Computed values

Compound, Case, Functional, Remark, Result
silicon-I, "Nb interstitial, N↑ − N↓ equivalent to 3 μB at q = +2 and 2 μB at q = +1", HSE, "from an extrapolated curve; such barriers missed their lab check, and real ones can be far lower", "classical barrier to electron trapping by the defect in charge state +2, from configuration-coordinate curves 1.79 eV"
tetragonal (P42/nmc) HfO2 with Lu on 6.25% of the cation sites and Ta on 6.25% of the cation sites, "stress-free, one quasi-random Hf28Lu2Ta2O64 cell", r²SCAN, "not checked against measurements; the tetragonal cell is distorted, and is tetragonal only on average", short lattice constant of the pseudocubic cell 5.074 Å; intermediate-length cell edge in the pseudocubic setting 5.074 Å; pseudocubic long-axis length 5.214 Å
w-aluminum nitride, "Si on the Al site, charge 0, spin 1/2, about Cs symmetry, nucleus: Si with 4 N at 1.80 to 1.89 Å, part of the defect and with the most spin", r²SCAN on HSE06 geometries, this charge is never the stable one; the isotropic part lacks core polarization, isotropic HFCC of ²⁹Si -120 MHz; ²⁹Si dipolar hyperfine coupling T (A∥ = a_iso + 2T) -20.7 MHz
amorphous InGaZnO_x (In/Ga/Zn molar ratio 2/1/3), "O atom (bonded to 3 In and 1 Zn; 3.18 Å from the defect) at interstitial H (charge -1; as H on metal; nearest metals Zn at 1.6 Å, Zn at 1.9 Å, Zn at 2.1 Å, Zn at 2.3 Å and Zn at 3.0 Å)", HSE06 on r²SCAN geometries, such values missed their lab check; a learned potential made the glass; usually not the lowest form at this charge, ¹⁷O quadrupole coupling constant (C_Q) 3.38 MHz